Relaxed structures from a DFT study of these cases:
- the etch step (*Si)2(*SiCl)SiCl + F(g) → (*Si)2SiClF + *SiCl• (F• breaking the Si-Si dimer bond) on Si(100)-(2×1), with one Cl on each dimer atom
- the etch step F(g) → F (on its neighbour Si), with the surface's Si-Si (the named bond) parted (the first reaction of F• near the Si-Si dimer bond of (*Si)2(*SiCl)SiCl) on Si(100)-(2×1), with one Cl on each dimer atom

They can include metastable forms and reference structures, such as a clean host or a free molecule. Learned potentials proposed many of the starting structures, and made any amorphous part.

A slab (Cl8FH16Si56), relaxed in r2SCAN+rVV10 with the first 32 atoms held:
81
Lattice="10.8715 0 0 0 10.8715 0 0 0 25" pbc="T T F"
H 0.805 0.805 6.004
H 6.24 0.804 6
H 1.913 1.913 6.004
H 7.35 1.914 6
H 3.523 3.523 6.004
H 8.958 3.522 6
H 4.63 4.63 6.004
H 10.068 4.632 6
H 0.804 6.24 6
H 6.241 6.241 6.004
H 1.914 7.35 6
H 7.348 7.348 6.004
H 3.522 8.958 6
H 8.959 8.959 6.004
H 4.632 10.068 6
H 10.066 10.066 6.004
Si 0 0 6.927
Si 5.436 0 6.927
Si 2.718 2.718 6.927
Si 8.154 2.718 6.927
Si 0 5.436 6.927
Si 5.436 5.436 6.927
Si 2.718 8.154 6.927
Si 8.154 8.154 6.927
Si 4.077 1.359 8.286
Si 9.513 1.359 8.286
Si 1.359 4.077 8.286
Si 6.795 4.077 8.286
Si 4.077 6.795 8.286
Si 9.513 6.795 8.286
Si 1.359 9.513 8.286
Si 6.795 9.513 8.286
Si 8.125 0.026 9.643
Si 5.45 2.699 9.646
Si 10.858 2.737 9.641
Si 8.179 5.413 9.645
Si 2.7 5.452 9.647
Si 0.024 8.131 9.645
Si 5.413 8.179 9.638
Si 2.74 10.849 9.647
Si 1.364 1.361 10.928
Si 4.07 4.068 10.941
Si 6.794 6.801 10.91
Si 9.513 9.516 10.914
Si 6.778 1.357 11.08
Si 9.527 4.075 11.073
Si 1.362 6.794 11.078
Si 4.072 9.503 11.08
Si 5.435 5.452 12.235
Si 8.155 8.158 12.233
Si 0.012 10.867 12.246
Si 2.715 2.703 12.28
Si 8.157 2.715 12.456
Si 0.02 5.429 12.483
Si 2.71 8.162 12.496
Si 5.424 10.858 12.491
Si 9.552 1.267 13.704
Si 6.761 4.17 13.684
Si 4.132 6.717 13.736
Si 9.467 6.876 13.7
Si 6.858 9.435 13.726
Si 1.312 9.618 13.725
Si 4.009 1.407 13.758
Si 1.422 3.995 13.765
Si 5.004 3.234 14.926
Si 7.666 5.96 14.93
Si 5.939 7.639 14.937
Si 10.394 8.675 14.935
Si 8.656 10.347 14.943
Si 0.375 2.242 14.981
Si 3.247 4.907 14.974
Si 2.359 0.958 15.431
F 2.805 2.118 16.492
Cl 2.603 10.205 16.681
Cl 5.73 2.732 16.784
Cl 10.526 2.915 16.79
Cl 2.773 5.448 16.898
Cl 8.114 5.508 16.881
Cl 5.509 8.118 16.889
Cl 10.781 8.057 16.856
Cl 8.189 10.825 16.887

A slab (Cl8FH16Si56, net moment 1 μB), relaxed in r2SCAN+rVV10 with the first 32 atoms held:
81
Lattice="10.8715 0 0 0 10.8715 0 0 0 25" pbc="T T F"
H 0.805 0.805 6.004
H 6.24 0.804 6
H 1.913 1.913 6.004
H 7.35 1.914 6
H 3.523 3.523 6.004
H 8.958 3.522 6
H 4.63 4.63 6.004
H 10.068 4.632 6
H 0.804 6.24 6
H 6.241 6.241 6.004
H 1.914 7.35 6
H 7.348 7.348 6.004
H 3.522 8.958 6
H 8.959 8.959 6.004
H 4.632 10.068 6
H 10.066 10.066 6.004
Si 0 0 6.927
Si 5.436 0 6.927
Si 2.718 2.718 6.927
Si 8.154 2.718 6.927
Si 0 5.436 6.927
Si 5.436 5.436 6.927
Si 2.718 8.154 6.927
Si 8.154 8.154 6.927
Si 4.077 1.359 8.286
Si 9.513 1.359 8.286
Si 1.359 4.077 8.286
Si 6.795 4.077 8.286
Si 4.077 6.795 8.286
Si 9.513 6.795 8.286
Si 1.359 9.513 8.286
Si 6.795 9.513 8.286
Si 8.122 0.027 9.646
Si 5.452 2.698 9.647
Si 10.858 2.736 9.641
Si 2.702 5.447 9.641
Si 8.179 5.413 9.643
Si 0.022 8.133 9.641
Si 5.412 8.182 9.637
Si 2.741 10.85 9.645
Si 1.373 1.367 10.929
Si 4.073 4.071 10.939
Si 6.796 6.805 10.907
Si 9.512 9.519 10.915
Si 6.775 1.358 11.09
Si 9.525 4.072 11.073
Si 1.359 6.784 11.062
Si 4.075 9.512 11.08
Si 0.012 0.007 12.238
Si 5.442 5.452 12.229
Si 8.151 8.163 12.233
Si 2.717 2.715 12.282
Si 8.161 2.714 12.461
Si 0.011 5.433 12.474
Si 2.725 8.132 12.459
Si 5.413 10.867 12.505
Si 9.567 1.269 13.712
Si 6.767 4.176 13.684
Si 4.143 6.72 13.727
Si 9.449 6.864 13.7
Si 6.859 9.445 13.727
Si 1.255 9.516 13.654
Si 4.012 1.441 13.78
Si 1.426 4.019 13.758
Si 5.018 3.254 14.92
Si 7.658 5.961 14.929
Si 5.939 7.65 14.93
Si 10.369 8.639 14.932
Si 8.663 10.346 14.943
Si 0.382 2.279 14.979
Si 3.254 4.925 14.968
Si 2.397 1.083 15.49
F 2.827 2.159 16.616
Cl 2.532 10.205 16.561
Cl 5.75 2.741 16.776
Cl 10.517 2.946 16.784
Cl 2.776 5.472 16.891
Cl 8.101 5.527 16.887
Cl 10.786 8.04 16.854
Cl 5.487 8.137 16.878
Cl 8.209 10.822 16.891

A slab (Cl8FH16Si56), relaxed in r2SCAN+rVV10 with the first 32 atoms held:
81
Lattice="10.8715 0 0 0 10.8715 0 0 0 25" pbc="T T F"
H 0.805 0.805 6.004
H 6.24 0.804 6
H 1.913 1.913 6.004
H 7.35 1.914 6
H 3.523 3.523 6.004
H 8.958 3.522 6
H 4.63 4.63 6.004
H 10.068 4.632 6
H 0.804 6.24 6
H 6.241 6.241 6.004
H 1.914 7.35 6
H 7.348 7.348 6.004
H 3.522 8.958 6
H 8.959 8.959 6.004
H 4.632 10.068 6
H 10.066 10.066 6.004
Si 0 0 6.927
Si 5.436 0 6.927
Si 2.718 2.718 6.927
Si 8.154 2.718 6.927
Si 0 5.436 6.927
Si 5.436 5.436 6.927
Si 2.718 8.154 6.927
Si 8.154 8.154 6.927
Si 4.077 1.359 8.286
Si 9.513 1.359 8.286
Si 1.359 4.077 8.286
Si 6.795 4.077 8.286
Si 4.077 6.795 8.286
Si 9.513 6.795 8.286
Si 1.359 9.513 8.286
Si 6.795 9.513 8.286
Si 8.136 0.018 9.643
Si 5.46 2.694 9.639
Si 10.861 2.734 9.636
Si 8.165 5.42 9.636
Si 2.694 5.46 9.639
Si 0.018 8.136 9.643
Si 5.42 8.165 9.636
Si 2.734 10.861 9.636
Si 1.367 1.367 10.938
Si 4.077 4.077 10.91
Si 6.787 6.787 10.938
Si 9.513 9.513 10.934
Si 9.512 4.077 11.042
Si 4.077 9.513 11.042
Si 6.796 1.358 11.073
Si 1.358 6.796 11.073
Si 0.005 0.005 12.244
Si 2.731 2.731 12.238
Si 5.422 5.422 12.239
Si 8.149 8.149 12.243
Si 8.177 2.712 12.44
Si 10.848 5.441 12.44
Si 2.712 8.178 12.44
Si 5.442 10.848 12.44
Si 9.578 1.292 13.721
Si 3.98 1.36 13.682
Si 1.36 3.979 13.682
Si 6.793 4.173 13.682
Si 4.174 6.794 13.682
Si 9.447 6.86 13.72
Si 6.861 9.446 13.72
Si 1.293 9.578 13.721
Si 2.194 0.497 14.929
Si 0.497 2.193 14.928
Si 5.288 2.865 14.865
Si 2.862 5.291 14.863
Si 7.656 5.959 14.928
Si 5.96 7.656 14.929
Si 10.361 8.664 14.904
Si 8.664 10.361 14.905
F 4.078 4.076 15.428
Cl 5.909 2.244 16.69
Cl 2.245 5.908 16.691
Cl 2.742 0.013 16.859
Cl 0.014 2.741 16.859
Cl 8.14 5.412 16.859
Cl 5.412 8.14 16.859
Cl 10.753 8.273 16.89
Cl 8.273 10.752 16.891

A slab (Cl8FH16Si56), relaxed in r2SCAN+rVV10 with the first 32 atoms held:
81
Lattice="10.8715 0 0 0 10.8715 0 0 0 27.5" pbc="T T F"
H 0.805 0.805 6.004
H 6.24 0.804 6
H 1.913 1.913 6.004
H 7.35 1.914 6
H 3.523 3.523 6.004
H 8.958 3.522 6
H 4.63 4.63 6.004
H 10.068 4.632 6
H 0.804 6.24 6
H 6.241 6.241 6.004
H 1.914 7.35 6
H 7.348 7.348 6.004
H 3.522 8.958 6
H 8.959 8.959 6.004
H 4.632 10.068 6
H 10.066 10.066 6.004
Si 0 0 6.927
Si 5.436 0 6.927
Si 2.718 2.718 6.927
Si 8.154 2.718 6.927
Si 0 5.436 6.927
Si 5.436 5.436 6.927
Si 2.718 8.154 6.927
Si 8.154 8.154 6.927
Si 4.077 1.359 8.286
Si 9.513 1.359 8.286
Si 1.359 4.077 8.286
Si 6.795 4.077 8.286
Si 4.077 6.795 8.286
Si 9.513 6.795 8.286
Si 1.359 9.513 8.286
Si 6.795 9.513 8.286
Si 8.134 0.022 9.637
Si 10.854 2.732 9.634
Si 8.183 5.407 9.639
Si 2.703 5.453 9.634
Si 0.029 8.124 9.639
Si 5.414 8.173 9.637
Si 5.452 2.692 9.654
Si 2.744 10.855 9.654
Si 6.797 6.788 10.914
Si 9.519 9.51 10.914
Si 1.356 1.383 10.954
Si 4.052 4.08 10.953
Si 6.804 1.359 11.081
Si 9.523 4.061 11.071
Si 1.375 6.784 11.071
Si 4.077 9.504 11.081
Si 5.452 5.43 12.245
Si 8.158 8.149 12.222
Si 0.006 10.856 12.246
Si 2.69 2.746 12.29
Si 0.034 5.402 12.442
Si 8.178 2.703 12.479
Si 2.732 8.129 12.479
Si 5.441 10.866 12.457
Si 9.597 1.271 13.736
Si 4.005 1.431 13.713
Si 6.753 4.132 13.714
Si 4.165 6.71 13.735
Si 9.458 6.849 13.694
Si 6.87 9.438 13.713
Si 1.303 9.554 13.714
Si 1.14 4.296 14.282
Si 2.245 0.462 14.929
Si 4.974 3.191 14.929
Si 7.675 5.927 14.93
Si 5.965 7.64 14.932
Si 10.38 8.632 14.93
Si 8.668 10.342 14.932
Si 0.516 2.131 15.012
Si 3.305 4.92 15.012
F 0.283 5.154 15.401
Cl 5.512 2.637 16.835
Cl 2.798 10.796 16.835
Cl 8.152 5.428 16.863
Cl 0.008 8.155 16.863
Cl 5.502 8.17 16.863
Cl 8.138 10.805 16.864
Cl 10.862 2.353 16.996
Cl 3.083 5.446 16.996

A slab (Cl8FH16Si56, net moment 1 μB), relaxed in r2SCAN+rVV10 with the first 32 atoms held:
81
Lattice="10.8715 0 0 0 10.8715 0 0 0 27.5" pbc="T T F"
H 0.805 0.805 6.004
H 6.24 0.804 6
H 1.913 1.913 6.004
H 7.35 1.914 6
H 3.523 3.523 6.004
H 8.958 3.522 6
H 4.63 4.63 6.004
H 10.068 4.632 6
H 0.804 6.24 6
H 6.241 6.241 6.004
H 1.914 7.35 6
H 7.348 7.348 6.004
H 3.522 8.958 6
H 8.959 8.959 6.004
H 4.632 10.068 6
H 10.066 10.066 6.004
Si 0 0 6.927
Si 5.436 0 6.927
Si 2.718 2.718 6.927
Si 8.154 2.718 6.927
Si 0 5.436 6.927
Si 5.436 5.436 6.927
Si 2.718 8.154 6.927
Si 8.154 8.154 6.927
Si 4.077 1.359 8.286
Si 9.513 1.359 8.286
Si 1.359 4.077 8.286
Si 6.795 4.077 8.286
Si 4.077 6.795 8.286
Si 9.513 6.795 8.286
Si 1.359 9.513 8.286
Si 6.795 9.513 8.286
Si 8.133 0.022 9.638
Si 10.849 2.739 9.637
Si 8.182 5.41 9.643
Si 2.696 5.458 9.637
Si 0.026 8.125 9.643
Si 5.413 8.174 9.638
Si 5.453 2.695 9.651
Si 2.741 10.855 9.651
Si 1.343 1.369 10.938
Si 4.066 4.094 10.939
Si 6.798 6.794 10.912
Si 9.513 9.51 10.912
Si 6.801 1.36 11.077
Si 9.523 4.067 11.077
Si 1.369 6.785 11.077
Si 4.076 9.507 11.077
Si 2.742 2.694 12.242
Si 5.45 5.441 12.246
Si 8.152 8.156 12.229
Si 10.867 10.857 12.245
Si 8.169 2.71 12.476
Si 0.022 5.414 12.464
Si 2.726 8.138 12.476
Si 5.441 10.866 12.461
Si 9.585 1.277 13.73
Si 4.019 1.417 13.721
Si 6.748 4.141 13.714
Si 4.159 6.722 13.731
Si 9.449 6.859 13.694
Si 6.865 9.443 13.712
Si 1.295 9.559 13.714
Si 1.089 4.347 14.333
Si 2.238 0.472 14.921
Si 4.964 3.198 14.921
Si 7.667 5.938 14.931
Si 5.957 7.65 14.932
Si 10.369 8.641 14.931
Si 8.658 10.351 14.932
Si 0.506 2.143 14.996
Si 3.293 4.93 14.996
F 0.256 5.18 15.472
Cl 5.489 2.658 16.835
Cl 2.778 10.818 16.835
Cl 8.137 5.437 16.865
Cl 5.488 8.177 16.863
Cl 10.87 8.17 16.865
Cl 8.13 10.82 16.863
Cl 10.869 2.361 16.985
Cl 3.076 5.438 16.986

A slab (Cl8FH16Si56), relaxed in r2SCAN+rVV10 with the first 32 atoms held:
81
Lattice="10.8715 0 0 0 10.8715 0 0 0 27.5" pbc="T T F"
H 0.805 0.805 6.004
H 6.24 0.804 6
H 1.913 1.913 6.004
H 7.35 1.914 6
H 3.523 3.523 6.004
H 8.958 3.522 6
H 4.63 4.63 6.004
H 10.068 4.632 6
H 0.804 6.24 6
H 6.241 6.241 6.004
H 1.914 7.35 6
H 7.348 7.348 6.004
H 3.522 8.958 6
H 8.959 8.959 6.004
H 4.632 10.068 6
H 10.066 10.066 6.004
Si 0 0 6.927
Si 5.436 0 6.927
Si 2.718 2.718 6.927
Si 8.154 2.718 6.927
Si 0 5.436 6.927
Si 5.436 5.436 6.927
Si 2.718 8.154 6.927
Si 8.154 8.154 6.927
Si 4.077 1.359 8.286
Si 9.513 1.359 8.286
Si 1.359 4.077 8.286
Si 6.795 4.077 8.286
Si 4.077 6.795 8.286
Si 9.513 6.795 8.286
Si 1.359 9.513 8.286
Si 6.795 9.513 8.286
Si 5.457 2.698 9.636
Si 10.842 2.747 9.638
Si 8.168 5.419 9.634
Si 2.688 5.465 9.638
Si 0.017 8.139 9.633
Si 2.738 10.85 9.636
Si 8.127 0.016 9.654
Si 5.419 8.18 9.654
Si 1.353 1.361 10.913
Si 4.075 4.083 10.914
Si 6.819 6.792 10.953
Si 9.516 9.488 10.953
Si 6.795 1.368 11.081
Si 9.496 4.087 11.07
Si 1.349 6.811 11.07
Si 4.068 9.512 11.081
Si 10.866 0.016 12.245
Si 2.713 2.722 12.22
Si 5.42 5.442 12.245
Si 8.181 8.127 12.289
Si 10.836 5.471 12.44
Si 5.43 0.006 12.456
Si 8.139 2.743 12.478
Si 2.693 8.168 12.478
Si 9.568 1.318 13.714
Si 4.001 1.434 13.713
Si 1.412 4.024 13.693
Si 6.707 4.162 13.735
Si 4.118 6.74 13.714
Si 6.867 9.441 13.713
Si 1.275 9.601 13.735
Si 9.732 6.576 14.282
Si 2.204 0.53 14.932
Si 0.492 2.24 14.929
Si 4.906 3.232 14.931
Si 3.197 4.945 14.929
Si 5.897 7.681 14.928
Si 8.627 10.41 14.928
Si 7.566 5.953 15.011
Si 10.356 8.741 15.012
F 10.59 5.717 15.4
Cl 8.074 0.076 16.835
Cl 5.36 8.233 16.835
Cl 2.729 0.066 16.864
Cl 5.369 2.701 16.862
Cl 10.863 2.718 16.861
Cl 2.72 5.444 16.862
Cl 7.788 5.427 16.995
Cl 0.011 8.52 16.995

A slab (Cl8FH16Si56, net moment 1 μB), relaxed in r2SCAN+rVV10 with the first 32 atoms held:
81
Lattice="10.8715 0 0 0 10.8715 0 0 0 27.5" pbc="T T F"
H 0.805 0.805 6.004
H 6.24 0.804 6
H 1.913 1.913 6.004
H 7.35 1.914 6
H 3.523 3.523 6.004
H 8.958 3.522 6
H 4.63 4.63 6.004
H 10.068 4.632 6
H 0.804 6.24 6
H 6.241 6.241 6.004
H 1.914 7.35 6
H 7.348 7.348 6.004
H 3.522 8.958 6
H 8.959 8.959 6.004
H 4.632 10.068 6
H 10.066 10.066 6.004
Si 0 0 6.927
Si 5.436 0 6.927
Si 2.718 2.718 6.927
Si 8.154 2.718 6.927
Si 0 5.436 6.927
Si 5.436 5.436 6.927
Si 2.718 8.154 6.927
Si 8.154 8.154 6.927
Si 4.077 1.359 8.286
Si 9.513 1.359 8.286
Si 1.359 4.077 8.286
Si 6.795 4.077 8.286
Si 4.077 6.795 8.286
Si 9.513 6.795 8.286
Si 1.359 9.513 8.286
Si 6.795 9.513 8.286
Si 5.458 2.697 9.638
Si 10.845 2.747 9.643
Si 8.175 5.413 9.637
Si 2.689 5.462 9.643
Si 0.023 8.132 9.637
Si 2.738 10.85 9.638
Si 8.13 0.017 9.651
Si 5.418 8.177 9.651
Si 1.358 1.362 10.912
Si 4.074 4.077 10.912
Si 6.804 6.777 10.937
Si 9.531 9.503 10.937
Si 6.795 1.365 11.077
Si 9.502 4.087 11.077
Si 1.349 6.805 11.077
Si 4.071 9.512 11.077
Si 0.005 0.015 12.246
Si 2.72 2.716 12.23
Si 5.421 5.431 12.246
Si 8.123 8.185 12.236
Si 5.429 0.006 12.46
Si 8.145 2.733 12.476
Si 10.849 5.458 12.464
Si 2.702 8.162 12.476
Si 9.577 1.313 13.715
Si 4.007 1.429 13.713
Si 1.423 4.013 13.695
Si 6.713 4.149 13.731
Si 4.123 6.731 13.715
Si 6.851 9.456 13.724
Si 1.286 9.595 13.731
Si 9.781 6.526 14.332
Si 2.214 0.521 14.933
Si 0.502 2.231 14.932
Si 4.915 3.222 14.933
Si 3.205 4.934 14.932
Si 5.907 7.673 14.922
Si 8.634 10.4 14.922
Si 7.578 5.941 14.997
Si 10.366 8.729 14.997
F 10.615 5.693 15.47
Cl 8.093 0.053 16.835
Cl 5.383 8.214 16.835
Cl 2.741 0.053 16.864
Cl 0.001 2.701 16.866
Cl 5.383 2.694 16.864
Cl 2.735 5.434 16.866
Cl 7.799 5.432 16.986
Cl 0.004 8.509 16.985

A slab (Cl8FH16Si56, net moment 1 μB), relaxed in r2SCAN+rVV10 with the first 32 atoms held:
81
Lattice="10.8715 0 0 0 10.8715 0 0 0 27.5" pbc="T T F"
H 0.805 0.805 6.004
H 6.24 0.804 6
H 1.913 1.913 6.004
H 7.35 1.914 6
H 3.523 3.523 6.004
H 8.958 3.522 6
H 4.63 4.63 6.004
H 10.068 4.632 6
H 0.804 6.24 6
H 6.241 6.241 6.004
H 1.914 7.35 6
H 7.348 7.348 6.004
H 3.522 8.958 6
H 8.959 8.959 6.004
H 4.632 10.068 6
H 10.066 10.066 6.004
Si 0 0 6.927
Si 5.436 0 6.927
Si 2.718 2.718 6.927
Si 8.154 2.718 6.927
Si 0 5.436 6.927
Si 5.436 5.436 6.927
Si 2.718 8.154 6.927
Si 8.154 8.154 6.927
Si 4.077 1.359 8.286
Si 9.513 1.359 8.286
Si 1.359 4.077 8.286
Si 6.795 4.077 8.286
Si 4.077 6.795 8.286
Si 9.513 6.795 8.286
Si 1.359 9.513 8.286
Si 6.795 9.513 8.286
Si 8.131 0.022 9.636
Si 5.465 2.692 9.643
Si 10.849 2.741 9.636
Si 8.18 5.407 9.643
Si 2.695 5.457 9.638
Si 5.415 8.176 9.638
Si 0.023 8.136 9.65
Si 2.735 10.848 9.65
Si 1.349 1.376 10.936
Si 4.08 4.076 10.912
Si 6.795 6.792 10.912
Si 9.495 9.522 10.937
Si 6.805 1.349 11.078
Si 9.522 4.067 11.078
Si 1.358 6.789 11.077
Si 4.082 9.514 11.077
Si 2.732 2.723 12.245
Si 5.433 5.438 12.229
Si 8.149 8.14 12.245
Si 0.028 10.844 12.237
Si 8.176 2.696 12.465
Si 0.008 5.421 12.475
Si 2.724 8.148 12.459
Si 5.45 10.863 12.475
Si 4.029 1.424 13.714
Si 1.44 4.004 13.73
Si 6.73 4.142 13.693
Si 4.146 6.726 13.711
Si 9.448 6.842 13.714
Si 6.867 9.432 13.73
Si 1.301 9.57 13.721
Si 9.241 1.631 14.336
Si 2.245 0.481 14.92
Si 4.948 3.221 14.93
Si 3.238 4.933 14.931
Si 7.65 5.924 14.93
Si 5.938 7.634 14.931
Si 10.39 8.627 14.92
Si 0.574 2.214 14.997
Si 8.658 10.297 14.997
F 8.408 2.463 15.474
Cl 0.06 8.102 16.833
Cl 2.769 10.811 16.833
Cl 5.419 2.72 16.865
Cl 2.77 5.463 16.861
Cl 8.151 5.454 16.865
Cl 5.409 8.102 16.862
Cl 0.358 2.725 16.986
Cl 8.147 10.514 16.986

A slab (Cl8FH16Si56), relaxed in r2SCAN+rVV10 with the first 32 atoms held:
81
Lattice="10.8715 0 0 0 10.8715 0 0 0 27.5" pbc="T T F"
H 0.805 0.805 6.004
H 6.24 0.804 6
H 1.913 1.913 6.004
H 7.35 1.914 6
H 3.523 3.523 6.004
H 8.958 3.522 6
H 4.63 4.63 6.004
H 10.068 4.632 6
H 0.804 6.24 6
H 6.241 6.241 6.004
H 1.914 7.35 6
H 7.348 7.348 6.004
H 3.522 8.958 6
H 8.959 8.959 6.004
H 4.632 10.068 6
H 10.066 10.066 6.004
Si 0 0 6.927
Si 5.436 0 6.927
Si 2.718 2.718 6.927
Si 8.154 2.718 6.927
Si 0 5.436 6.927
Si 5.436 5.436 6.927
Si 2.718 8.154 6.927
Si 8.154 8.154 6.927
Si 4.077 1.359 8.286
Si 9.513 1.359 8.286
Si 1.359 4.077 8.286
Si 6.795 4.077 8.286
Si 4.077 6.795 8.286
Si 9.513 6.795 8.286
Si 1.359 9.513 8.286
Si 6.795 9.513 8.286
Si 5.456 2.696 9.637
Si 8.175 5.416 9.637
Si 2.689 5.465 9.639
Si 0.015 8.136 9.635
Si 5.407 8.182 9.639
Si 2.736 10.857 9.634
Si 8.138 0.026 9.654
Si 10.846 2.734 9.654
Si 4.071 4.079 10.914
Si 6.792 6.801 10.914
Si 1.362 1.334 10.954
Si 9.537 9.509 10.954
Si 6.787 1.359 11.081
Si 9.512 4.085 11.081
Si 1.343 6.805 11.071
Si 4.066 9.528 11.071
Si 2.713 2.733 12.246
Si 5.431 5.44 12.222
Si 8.138 8.159 12.246
Si 0.028 10.844 12.29
Si 2.684 8.188 12.442
Si 5.412 0.014 12.479
Si 8.148 2.723 12.459
Si 10.857 5.459 12.479
Si 9.585 1.286 13.714
Si 3.993 1.447 13.736
Si 1.415 4.035 13.715
Si 6.72 4.152 13.713
Si 4.131 6.741 13.696
Si 9.425 6.878 13.736
Si 6.837 9.457 13.714
Si 1.578 9.293 14.283
Si 0.474 2.255 14.93
Si 4.922 3.247 14.933
Si 3.209 4.957 14.932
Si 7.625 5.949 14.933
Si 5.915 7.662 14.931
Si 8.616 10.398 14.93
Si 2.203 0.586 15.013
Si 10.285 8.668 15.013
F 2.436 8.435 15.4
Cl 8.078 0.08 16.835
Cl 10.792 2.793 16.836
Cl 5.452 2.785 16.865
Cl 2.709 5.434 16.864
Cl 8.087 5.42 16.865
Cl 5.438 8.161 16.864
Cl 2.727 0.363 16.996
Cl 10.508 8.143 16.997

A slab (Cl8FH16Si56, net moment 1 μB), relaxed in r2SCAN+rVV10 with the first 32 atoms held:
81
Lattice="10.8715 0 0 0 10.8715 0 0 0 27.5" pbc="T T F"
H 0.805 0.805 6.004
H 6.24 0.804 6
H 1.913 1.913 6.004
H 7.35 1.914 6
H 3.523 3.523 6.004
H 8.958 3.522 6
H 4.63 4.63 6.004
H 10.068 4.632 6
H 0.804 6.24 6
H 6.241 6.241 6.004
H 1.914 7.35 6
H 7.348 7.348 6.004
H 3.522 8.958 6
H 8.959 8.959 6.004
H 4.632 10.068 6
H 10.066 10.066 6.004
Si 0 0 6.927
Si 5.436 0 6.927
Si 2.718 2.718 6.927
Si 8.154 2.718 6.927
Si 0 5.436 6.927
Si 5.436 5.436 6.927
Si 2.718 8.154 6.927
Si 8.154 8.154 6.927
Si 4.077 1.359 8.286
Si 9.513 1.359 8.286
Si 1.359 4.077 8.286
Si 6.795 4.077 8.286
Si 4.077 6.795 8.286
Si 9.513 6.795 8.286
Si 1.359 9.513 8.286
Si 6.795 9.513 8.286
Si 5.456 2.696 9.638
Si 8.176 5.415 9.638
Si 2.692 5.464 9.643
Si 0.022 8.131 9.637
Si 5.407 8.18 9.643
Si 2.741 10.85 9.637
Si 8.136 0.024 9.651
Si 10.848 2.735 9.651
Si 1.377 1.35 10.937
Si 4.076 4.08 10.912
Si 6.791 6.795 10.912
Si 9.522 9.495 10.938
Si 6.788 1.359 11.077
Si 9.513 4.083 11.077
Si 1.349 6.805 11.077
Si 4.067 9.523 11.077
Si 10.84 0.031 12.236
Si 2.723 2.733 12.246
Si 5.438 5.434 12.23
Si 8.139 8.149 12.246
Si 5.42 0.009 12.475
Si 8.147 2.724 12.46
Si 10.863 5.451 12.475
Si 2.695 8.176 12.463
Si 9.569 1.303 13.724
Si 4.004 1.441 13.731
Si 1.423 4.031 13.714
Si 6.725 4.147 13.713
Si 4.141 6.731 13.695
Si 9.43 6.867 13.731
Si 6.841 9.449 13.714
Si 1.628 9.244 14.332
Si 0.481 2.247 14.922
Si 4.932 3.239 14.933
Si 3.22 4.949 14.932
Si 7.632 5.94 14.933
Si 5.923 7.652 14.932
Si 8.625 10.391 14.922
Si 2.212 0.576 14.997
Si 10.296 8.659 14.997
F 2.461 8.411 15.47
Cl 8.1 0.061 16.835
Cl 10.811 2.771 16.835
Cl 5.458 2.77 16.864
Cl 2.719 5.419 16.866
Cl 8.101 5.413 16.864
Cl 5.453 8.153 16.866
Cl 2.722 0.355 16.985
Cl 10.517 8.15 16.985

A slab (Cl8FH16Si56, net moment 1 μB), relaxed in r2SCAN+rVV10 with the first 32 atoms held:
81
Lattice="10.8715 0 0 0 10.8715 0 0 0 27.5" pbc="T T F"
H 0.805 0.805 6.004
H 6.24 0.804 6
H 1.913 1.913 6.004
H 7.35 1.914 6
H 3.523 3.523 6.004
H 8.958 3.522 6
H 4.63 4.63 6.004
H 10.068 4.632 6
H 0.804 6.24 6
H 6.241 6.241 6.004
H 1.914 7.35 6
H 7.348 7.348 6.004
H 3.522 8.958 6
H 8.959 8.959 6.004
H 4.632 10.068 6
H 10.066 10.066 6.004
Si 0 0 6.927
Si 5.436 0 6.927
Si 2.718 2.718 6.927
Si 8.154 2.718 6.927
Si 0 5.436 6.927
Si 5.436 5.436 6.927
Si 2.718 8.154 6.927
Si 8.154 8.154 6.927
Si 4.077 1.359 8.286
Si 9.513 1.359 8.286
Si 1.359 4.077 8.286
Si 6.795 4.077 8.286
Si 4.077 6.795 8.286
Si 9.513 6.795 8.286
Si 1.359 9.513 8.286
Si 6.795 9.513 8.286
Si 8.132 0.022 9.647
Si 5.46 2.693 9.646
Si 10.861 2.733 9.639
Si 8.166 5.417 9.639
Si 2.694 5.459 9.643
Si 0.02 8.134 9.646
Si 5.421 8.164 9.639
Si 2.737 10.859 9.64
Si 1.371 1.368 10.943
Si 4.076 4.078 10.92
Si 6.786 6.783 10.943
Si 9.512 9.514 10.931
Si 9.51 4.07 11.045
Si 4.084 9.516 11.045
Si 6.796 1.358 11.087
Si 1.359 6.795 11.08
Si -0.001 0.008 12.255
Si 2.731 2.743 12.27
Si 5.411 5.423 12.27
Si 8.146 8.154 12.255
Si 10.845 5.427 12.446
Si 2.727 8.18 12.446
Si 8.173 2.725 12.464
Si 5.428 10.852 12.464
Si 9.573 1.288 13.746
Si 3.995 1.401 13.719
Si 1.379 4.011 13.715
Si 6.753 4.159 13.719
Si 4.143 6.775 13.715
Si 9.449 6.851 13.717
Si 6.866 9.453 13.746
Si 1.303 9.577 13.717
Si 2.996 5.158 14.923
Si 10.387 8.638 14.916
Si 2.209 0.493 14.951
Si 0.5 2.207 14.954
Si 5.524 2.63 15.009
Si 7.661 5.945 14.951
Si 5.947 7.654 14.954
Si 8.686 10.339 14.962
F 6.64 1.513 15.342
Cl 2.399 5.754 16.788
Cl 0.029 2.714 16.892
Cl 4.917 3.237 16.87
Cl 8.161 5.413 16.876
Cl 5.44 8.125 16.892
Cl 10.851 8.175 16.866
Cl 2.741 10.865 16.876
Cl 8.364 10.662 16.968
